First-principles data

TASK run on H interstitial near the amorphous Y2O3/amorphous SiO2 interface, z = 3.7 Å into a-Y2O3 (z = 0 at interface 1), nearest bonded atoms 1 O at q = +1 and 3 Y at q = -1 (remark: one site in one model; shallow levels aren't counted; includes a wider rearrangement of the stack; its depth differs with its charge) finished: stable defect charge at E_F − E_V = 0, with E_V that of a-Y2O3 = 1 e, q at E_F = E_CBM of amorphous Y2O3 = -1 e